Computed values

optB88-vdW gives a neutral Te interstitial in Hg2Zn5Te7 (I-4m2) (28-atom cell, from the pure elements) (remark: doubtful: it includes the strain energy of another functional's geometry) an E_f of 1.77 eV.
r2SCAN gives a neutral Ag vacancy (site 1 of 2) in LiAg3I4 (I-42m) (32-atom cell, from the pure elements) an E_f of 0.99 eV.
HSE06 gives neutral antisite Al on the Sn sublattice (AlSn) in Al2La5Sn (I4/mcm, no. 140) (32-atom cell, chemical potentials of the pure elements) (remark: doubtful: it includes the strain energy of another functional's geometry) an E_f of 1.50 eV.
r2SCAN gives a neutral Os-on-Rb antisite in Rb2OsF2Cl4 (C2/m) (36-atom cell, from the pure elements) an E_f of 7.64 eV.
PET-OMat-S (machine-learned potential) gives a neutral vacant Se site (VSe) (site 3 of 3) in ordered NbWS2.5Se1.5 (Cm, no. 8) (24-atom cell, chemical potentials of the pure elements) (remark: doubtful: it includes the strain energy of another functional's geometry) an E_f of 3.10 eV.
rev-vdW-DF2 gives a neutral vacant S site (VS) (site 2 of 3) in ordered W0.75Mo0.25S0.75Se1.25 (P3m1, no. 156) (36-atom cell, chemical potentials of the pure elements) an E_f of 3.68 eV.
PBEsol predicts that neutral antisite Au on the La sublattice (AuLa) in AuCuGe2La (I-4m2, no. 119) (25-atom cell, chemical potentials of the pure elements) has an E_f of 4.55 eV.
MACE-MPA-0 (machine-learned potential) gives a neutral Cd-on-Se antisite (next to 2 Cd and 4 Sn) in CdSn4Se5 (I4) (30-atom cell, from the pure elements) an E_f of 1.44 eV.
r²SCAN+rVV10 gives a neutral vacant Ti site (VTi) (14-fold site) in FeTi3 (Cmcm, no. 63) (Fe-rich limit, 24-atom supercell) (remark: doubtful: it includes the strain energy of another functional's geometry) an E_f of 2.81 eV.
PET-OMat-S (machine-learned potential) gives a neutral vacant Se site (VSe) (site 3 of 3) in CLa4Se3 (P2/c, no. 13) (32-atom cell, chemical potentials of the pure elements) an E_f of 4.44 eV.
r2SCAN predicts that a neutral O vacancy (site 3 of 3) in MgY2ZrO6 (P21/c) (40-atom cell, from the pure elements) has an E_f of 7.14 eV.
HSE06 predicts that a neutral vacant Al site (VAl) (site 3 of 3) in ordered Mg0.5Zn1.5LaAl2 (P-4m2, no. 115) (30-atom cell, chemical potentials of the pure elements) (remark: doubtful: it includes the strain energy of another functional's geometry) has an E_f of 0.99 eV.